First-principles data

We ran r2SCAN with spin-orbit coupling on HgInTe2Br (Pmn21) and found that its spin splitting at the valence edge in r2SCAN is 82 meV, its Rashba coefficient of the valence edge in r2SCAN is 1.42 eV Å, its share of the valence edge's spins on one axis in r2SCAN is 100 %, its overall share of the valence edge's spins on one axis in r2SCAN is 100 % and its spin splitting at the conduction edge in r2SCAN is 24 meV.
When KAsTe₂ (R3̄m) is calculated with r2SCAN+rVV10, the volume is 32 Å³/atom.
When TlBaI₃ (Pnma) is calculated with r2SCAN+rVV10, the change of the mean refractive index with pressure is 62.03 10⁻³ per GPa, the largest stress-optic coefficient is 37.2 per TPa, the largest acousto-optic figure of merit for longitudinal sound is 152.4 10⁻¹⁵ s³/kg and the largest Brillouin figure n⁷p²/ρv is 1309 10⁻⁹ m² s/kg.
We ran r2SCAN meta-GGA on K₂O (P6̄2m) and found that its formation energy is -1.1 eV/atom. In the lab, K2O (Fm-3m) shows a formation enthalpy of -361 kJ/mol (298 K).
We ran r2SCAN meta-GGA on Li₃Pd₄Pb (I4/mmm) and found that its density is 8.94 g/cm³, its energy above competing phases is -14 meV/atom, its cohesive energy is 3.43 eV/atom and its states at Fermi level is 0.20 per eV per atom.
We ran r2SCAN meta-GGA on SrAlTcO₆ (P312) and found that its density is 4.39 g/cm³, its energy above competing phases is 131 meV/atom and its cohesive energy is 5.55 eV/atom.
We ran HSE06 hybrid DFT on Nb₃TeCl₇ (P3m1) and found that its computed band gap is 1.6 eV.
When Al₂O₂(O₂) (C2/m) is calculated with HSE06 hybrid DFT, the static dielectric constant is 7.
We ran r2SCAN meta-GGA on PaRuSn (F4̄3m) and found that its computed band gap is 0.0 eV.
When Li3ClF6 (Cm) is calculated with DD-RSH-CAM, the computed band gap is 9.7 eV.
We ran anisotropic Eliashberg theory in PBEsol on LiLa₂Rh (Fm3̄m) and found that its superconducting temperature by anisotropic Eliashberg theory is 6.5 K.
When CdZnP2S6 (R3) is calculated with r2SCAN+rVV10 (remark: or more), the hole mass in the heaviest direction is 50 mₑ.
We ran r2SCAN meta-GGA on NaBaP (P4/nmm) and found that its formation energy is -1.0 eV/atom.
When Hf3Cl10 (C2/m) is calculated with r2SCAN+rVV10 (remark: without LO-TO splitting), the highest zone-center phonon is 360 cm-1.
When CdTaS₂ (P6₃/mmc) is calculated with r2SCAN, from the Fermi surface, the mean plasma frequency is 4.00 eV.
When AsTeI (P3m1) is calculated with r2SCAN+rVV10 with independent particles and HSE06's gap, at long wavelengths, the long-wave birefringence by independent particles is 0.484 and the long-wave refractive index by independent particles is 3.99.
We ran r2SCAN meta-GGA on GaSiO₂(PO₄) (P1) and found that its density is 3.23 g/cm³, its energy above competing phases is 58 meV/atom and its cohesive energy is 5.60 eV/atom.
We ran r2SCAN+rVV10 on stannite Cu₂ZnSiTe₄ and found that its density-of-states mass of the electrons is 0.36 mₑ, its electron mass in the lightest direction is 0.21 mₑ, its electron mass in the heaviest direction is 0.28 mₑ, its electrons' distance to the next band at their edge is 1.20 eV, its density-of-states mass of the holes is 0.95 mₑ and its hole mass in the lightest direction is 0.41 mₑ.
When Sr₂NF (R3̄m) is calculated with r2SCAN meta-GGA, the electronic permittivity is 4.27, the lowest optical vibration at Γ is 108 cm⁻¹, the highest vibration at Γ, with the longitudinal shift is 481 cm⁻¹ and the mean frequency of the polar vibrations is 149 cm⁻¹.
When thiospinel CuIr₂S₄ is calculated with GGA-PBEsol, the mean linear thermal expansion at 300 K in the full quasi-harmonic approximation by PBEsol is 7.3 10⁻⁶/K and the share of the other modes' expansion at 300 K that stiffening modes cancel, by PBEsol is 7 %.
We ran phonons alone in r2SCAN, at 300 K on Ni5Be3Si4 (R-3m) and found that its mean free path of electrons at 300 K in r2SCAN is 15.2 nm.
When CaNi2 (P6/mmm) is calculated with r2SCAN meta-GGA, the density is 4.92 g/cm³, the energy above competing phases is 113 meV/atom, the cohesive energy is 3.80 eV/atom and the states at Fermi level is 0.79 per eV per atom.
When Li2Si6O13 (Cc) is calculated with r2SCAN+rVV10, the static dielectric constant is 4.
When In₃AlF₆ (Pnnm) is calculated with HSE06 hybrid DFT, the computed least direct gap is 1.89 eV.